Calculated properties

Compound; System; Functional; Remark; ω_harm [1/cm]
SiO2(101) (α-cristobalite, 4.9 single silanols/nm²); "band of the Zr-Cl stretch of Cl bonded to Zr (mixed with the skeletal bend at Hf bonded to five O; one mode per cell) at the reacting site after the step Hf-O-H* + ZrCl4 → Hf-O-ZrCl3* + HCl (earlier: HfCl4 binds at O-H and loses Cl as HCl, then H2O replaces the grafted group's Cl with OH, releasing HCl (three times)), cell area 1.6 nm²"; rev-vdW-DF2; "such values missed their lab check in r2SCAN+rVV10; the product may have lower forms; less sure, as it couples to atoms that were held"; 300
(001) face of silicon (2×1 structure, rest of the surface covered with H); gain peak (mostly the symmetric B-H stretch of BH2 bonded to Ge and Si) in the infrared difference spectrum (after less before, reacting groups only, field normal to the surface, 20 cm-1 line width) of the step B2H6(g) → BH3* + BH3(g) (at the two atoms of one dimer (bare Si and bare Ge)), cell area 2.4 nm²; r2SCAN+rVV10; the product may have lower forms; 2528